Computed values

tetragonal ScTiAg4 (101) in P4/mmm, 12.8 Å film by HSE12 → calculated energy gap 0.00 eV
tetragonal ordered AlP0.4Sb0.6 in I-4m2 by mBEEF → calculated energy gap 1.21 eV
NiCo2Pd in P3m1 by HSE06 → calculated energy gap 0.00 eV
tetragonal PdAgSn4 (101) in P4/mmm, 11.4 Å film by HSE06 → calculated energy gap 0.00 eV
tetragonal ordered MgIn0.75Ga0.25 (110) in P4/mmm, 9.1 Å film by HSE06 → calculated energy gap 0.00 eV
Ba3RuSb2O6 in P-3m1 by r²SCAN → calculated energy gap 0.00 eV
tetragonal Ag2Cu5 (101) in I4/mmm, 8.2 Å film by LDA → calculated energy gap 0.00 eV
triclinic CsInBr3 (010) in P-1, 7.5 Å film by HISS → calculated energy gap 4.19 eV